Calculated properties

Calculations on the reaction O-H* + B2H6 → O-B2H5* + H2 (first ligand exchange) on alpha-cristobalite SiO2 (101) surface, single silanol coverage 4.9 /nm² (in-plane supercell area 1.63 nm²) with transition-state theory on HSE06-D3(BJ)//r2SCAN+rVV10 (remark: r2SCAN+rVV10 missed its lab check on barriers; a lower path may exist; other bonds change too) yield a log10 of the number of barrier crossings per second per free site from the gas at 1 Torr, 100 °C of -7.3, a log10 of the number of barrier crossings per second per free site from the gas at 1 Torr, 200 °C of -5.4, a log10 of the number of barrier crossings per second per free site from the gas at 1 Torr, 300 °C of -4.1, a log10 of the number of barrier crossings per second per free site from the gas at 1 Torr, 400 °C of -3.1, a log10[k(100 °C)/s⁻¹], starting from the adsorbed state of -1.0 and a log10[k(200 °C)/s⁻¹], starting from the adsorbed state of 1.6.

With transition-state theory on HSE06-D3(BJ)//r2SCAN+rVV10 with a ωB97M-V cluster correction, we obtain for the reaction Ge2H6(g) → GeH3* + GeH3* (dissociative adsorption) at the two atoms of the upper terrace's last dimer (bare Si and bare Si) on otherwise H-terminated Si(001)-(2×1) with rebonded SB steps (in-plane supercell area 4.73 nm²) (remark: r2SCAN+rVV10 missed its lab check on barriers) a log10 of the number of barrier crossings per second per free site from the gas at 1 Torr, 400 °C of -0.8, a log10 of the number of barrier crossings per second per free site from the gas at 1 Torr, 600 °C of -0.2, a log10 of the number of barrier crossings per second per free site from the gas at 1 Torr, 800 °C of 0.2, a log10 of the number of barrier crossings per second per free site from the gas at 1 Torr, 1000 °C of 0.5, a log10[k(400 °C)/s⁻¹], starting from the adsorbed state of 7.1 and a log10[k(600 °C)/s⁻¹], starting from the adsorbed state of 8.3.

Calculations on the reaction Si2H6(g) → Si2H5* + H* (dissociative adsorption) at the two atoms of one dimer (bare Ge and bare Ge) on clean Ge-terminated Si(001)-(2×1) (in-plane supercell area 2.36 nm²) with transition-state theory on HSE06-D3(BJ)//r2SCAN+rVV10 (remark: r2SCAN+rVV10 missed its lab check on barriers) yield a log10 of the number of barrier crossings per second per free site from the gas at 1 Torr, 400 °C of 2.5, a log10 of the number of barrier crossings per second per free site from the gas at 1 Torr, 600 °C of 2.4, a log10 of the number of barrier crossings per second per free site from the gas at 1 Torr, 800 °C of 2.3, a log10 of the number of barrier crossings per second per free site from the gas at 1 Torr, 1000 °C of 2.3, a log10[k(400 °C)/s⁻¹], starting from the adsorbed state of 7.8 and a log10[k(600 °C)/s⁻¹], starting from the adsorbed state of 8.8.